DFT results

formula, method, remark, result
1L Bi2Te3 in contact with graphite, r2SCAN+rVV10 with HSE06 band edges, "this method failed a lab check: a barrier's change between two contacts, against spectra", hole Schottky barrier 1.08 eV
α-Mg3Sb2(0001) on trigonal HfSe2(0001), r2SCAN+rVV10, -, interface separation energy 0.688 J/m2; shortest nearest-neighbor distance across the interface 2.74 Å; interface dipole -2.06 eV
δ-Ni2Si(101) on orthorhombic KAuO2(011), r2SCAN+rVV10, -, shortest nearest-neighbor distance across the interface 1.62 Å; interface dipole 0.434 eV
"P63/mmc Ti2AlC(0001) on F-43m CdS(110), fit 3", r2SCAN+rVV10, -, shortest nearest-neighbor distance across the interface 2.41 Å; interface dipole 0.358 eV
"cubic ScAl3(100)/cubic AlSb(110), fit 2", r2SCAN+rVV10 with HSE06 band edges, this method failed a lab check: a barrier's change between two metals on one substrate, electron Schottky barrier 0.865 eV; hole Schottky barrier 0.689 eV
monoclinic PbTi3O7(100) on cubic PrN(100), r2SCAN+rVV10, -, interface separation energy 0.966 J/m2; shortest nearest-neighbor distance across the interface 2.30 Å; interface dipole 0.142 eV
hexagonal Pd2Si(0001)/hexagonal GdInO3(11-20), r2SCAN+rVV10 with HSE06 band edges, this method failed a lab check: a barrier's change between two metals on one substrate; 4f levels left out, electron Schottky barrier 0.546 eV; hole Schottky barrier 2.99 eV
hexagonal AuSn(10-11)/half-Heusler YNiSb(100), r2SCAN+rVV10 with HSE06 band edges, this method failed a lab check: a barrier's change between two metals on one substrate, electron Schottky barrier 0.195 eV; hole Schottky barrier 0.206 eV
rhombohedral CsICl2(11-20)/tetragonal ThOTe(001) stack, r2SCAN+rVV10 with HSE06 band edges, -, valence-band offset (film minus the substrate) -1.08 eV; conduction-band offset (film minus the substrate) 1.59 eV
α-Ta(100) on fcc Au(100), r2SCAN+rVV10, -, interface separation energy 4.25 J/m2; shortest nearest-neighbor distance across the interface 2.77 Å; ΔΦ (film relative to the substrate) -1.14 eV
CdZnTe2(001)–TaSi2 interface, r2SCAN with HSE06 band edges, this method failed a lab check: a barrier's change between two contacts on one III–V crystal; this method failed a lab check: a barrier's change between two nitrides or other such compounds on Si or Ge, electron Schottky barrier 1.08 eV; hole Schottky barrier 0.398 eV
cubic GaAs(110)/cubic SiC2N4(110) stack, r2SCAN+rVV10 with HSE06 band edges, -, valence-band offset (film minus the substrate) 2.76 eV; conduction-band offset (film minus the substrate) -1.49 eV